First-principles data

ZrO2:(In,Ta) in the polar Pca2₁ phase, on 3.12% and 3.12% of cation sites respectively, stress-free, one quasi-random Zr30InTaO64 cell, single domain, axis 1 the long one and 3 along the polarization as counted from fluorite by r²SCAN+rVV10 (remark: not checked against measurements) → piezoelectric tensor component e33 -1.67 C m⁻², piezoelectric tensor component e31 -1.84 C m⁻², piezoelectric tensor component e32 -1.90 C m⁻², piezoelectric tensor component e15 -0.27 C m⁻², piezoelectric tensor component e24 0.72 C m⁻²
scandium-doped wurtzite GaN (33.3% of cation sites), stress-free, one quasi-random Ga32Sc16N48 cell, single domain by PBEsol (remark: not checked against measurements) → piezoelectric tensor component e33 1.71 C m⁻², piezoelectric tensor component e31 -0.54 C m⁻², piezoelectric tensor component e15 -0.25 C m⁻², clamped-film piezoelectric coefficient e31,f -1.47 C m⁻²
yttrium-doped wurtzite Al0.75Sc0.25N (16.7% of cation sites), (0001) film at -2% biaxial strain, one quasi-random Al28Sc12Y8N48 cell, single domain by r²SCAN (remark: not checked against measurements) → piezoelectric tensor component e33 1.91 C m⁻², piezoelectric tensor component e31 -0.77 C m⁻², piezoelectric tensor component e15 -0.46 C m⁻², clamped-film piezoelectric coefficient e31,f -1.85 C m⁻²
polar orthorhombic (Pca21) ZrO2 with Er on 6.25% of the cation sites and compensating vacancies on 1.56% of the O sites, (111) film at +2% biaxial strain, one quasi-random Zr30Er2O63 cell, single domain, axis 1 the long one and 3 along the polarization as counted from fluorite by PBEsol (remark: not checked against measurements) → piezoelectric tensor component e33 -1.28 C m⁻², piezoelectric tensor component e31 -1.92 C m⁻², piezoelectric tensor component e32 -1.93 C m⁻², piezoelectric tensor component e15 -0.29 C m⁻², piezoelectric tensor component e24 0.83 C m⁻²
Y,Ga-codoped polar orthorhombic (Pca2_1) Hf0.5Zr0.5O2 with Y on 3.12% and Ga on 3.12% of the cation sites and compensating vacancies on 1.56% of the O sites, stress-free, one quasi-random Hf15Zr15YGaO63 cell, single domain, axis 1 the long one and 3 along the polarization as counted from fluorite by HSE06 (remark: not checked against measurements) → piezoelectric tensor component e33 -1.10 C m⁻², piezoelectric tensor component e31 -1.67 C m⁻², piezoelectric tensor component e32 -1.38 C m⁻², piezoelectric tensor component e15 -0.24 C m⁻², piezoelectric tensor component e24 0.62 C m⁻²
lutetium-doped wurtzite AlN (41.7% of cation sites), stress-free, one quasi-random Al28Lu20N48 cell, single domain by LDA (remark: not checked against measurements) → piezoelectric tensor component e33 2.49 C m⁻², piezoelectric tensor component e31 -0.76 C m⁻², piezoelectric tensor component e15 -0.30 C m⁻², clamped-film piezoelectric coefficient e31,f -2.56 C m⁻²
Pca2₁ ZrO2 with an uncompensated oxygen-vacancy concentration of 3.12% of the O sublattice, (111) film at 0% biaxial strain, Zr32O62 cell, single domain, axis 1 the long one and 3 along the polarization as counted from fluorite by r²SCAN+rVV10 (remark: not checked against measurements) → piezoelectric tensor component e33 -2.02 C m⁻², piezoelectric tensor component e31 -1.48 C m⁻², piezoelectric tensor component e32 -1.84 C m⁻², piezoelectric tensor component e15 -0.23 C m⁻², piezoelectric tensor component e24 0.71 C m⁻²
wurtzite AlN with Sc on 50% of the cation sites, (0001) film at +1% biaxial strain, one quasi-random Al24Sc24N48 cell, single domain by r²SCAN (remark: not checked against measurements) → piezoelectric tensor component e33 4.17 C m⁻², piezoelectric tensor component e31 -0.90 C m⁻², piezoelectric tensor component e15 -0.07 C m⁻², clamped-film piezoelectric coefficient e31,f -5.69 C m⁻²
polar orthorhombic (Pca21) ZrO2 with Ce on 9.38% of the cation sites, stress-free, one quasi-random Zr29Ce3O64 cell, single domain, axis 1 the long one and 3 along the polarization as counted from fluorite by LDA (remark: not checked against measurements) → piezoelectric tensor component e33 -1.92 C m⁻², piezoelectric tensor component e31 -0.95 C m⁻², piezoelectric tensor component e32 -1.60 C m⁻², piezoelectric tensor component e15 -0.09 C m⁻², piezoelectric tensor component e24 0.80 C m⁻²
La-doped polar orthorhombic Hf0.5Zr0.5O2 (Pca2₁) with La on 12.5% of cation sites and charge-compensating vacancies on 3.12% of O sites, stress-free, one quasi-random Hf14Zr14La4O62 cell, single domain, axis 1 the long one and 3 along the polarization as counted from fluorite by PBEsol (remark: not checked against measurements; functionals disagree widely) → piezoelectric tensor component e33 -0.59 C m⁻²
Pca2₁ HfO2 with an uncompensated oxygen-vacancy concentration of 1.56% of the O sublattice, (001) film at -2% biaxial strain, Hf32O63 cell, single domain, axis 1 the long one and 3 along the polarization as counted from fluorite by r²SCAN+rVV10 (remark: not checked against measurements) → piezoelectric tensor component e33 -0.96 C m⁻², piezoelectric tensor component e31 -0.90 C m⁻², piezoelectric tensor component e32 -1.48 C m⁻², piezoelectric tensor component e15 -0.04 C m⁻², piezoelectric tensor component e24 0.78 C m⁻²
Y-doped polar orthorhombic HfO2 (Pca2₁) with Y on 6.25% of cation sites and charge-compensating vacancies on 1.56% of O sites, (111) film at -3% biaxial strain, one quasi-random Hf30Y2O63 cell, single domain, axis 1 the long one and 3 along the polarization as counted from fluorite by r²SCAN (remark: not checked against measurements) → piezoelectric tensor component e33 -1.70 C m⁻², piezoelectric tensor component e31 -0.91 C m⁻², piezoelectric tensor component e32 -1.54 C m⁻², piezoelectric tensor component e15 -0.08 C m⁻², piezoelectric tensor component e24 0.78 C m⁻²